BaCo2P2O8 (R-3, No. 148) / r2SCAN+U / per-atom electron population of the occupied Ba(5p) states: 6.0 / normalized first moment of the occupied Ba 5p projected density of states about the VBM: -11.16 eV / per-atom electron population of the occupied Co(3d) states: 7.2 / normalized first moment of the occupied Co 3d projected density of states about the VBM: -2.85 eV / per-atom electron population of the occupied P(3p) states: 1.1 / normalized first moment of the occupied P 3p projected density of states about the VBM: -5.98 eV
rhabdophane-type lanthanum phosphate / DFT (r2SCAN) / per-atom electron population of the occupied O(2p) states: 4.9 / normalized first moment of the occupied O 2p projected density of states about the VBM: -2.28 eV